1. H* on Ir(211) with 3.7 pre-adsorbed Si* per nm², surface cell area 1.09 nm²: rev-vdW-DF2 net adsorbate charge (Bader partitioning of the electron density) -0.14 e, ΔΦ (after minus before adsorption) -0.01 eV, highest adsorbate normal-mode frequency (harmonic approximation) 1391 cm^-1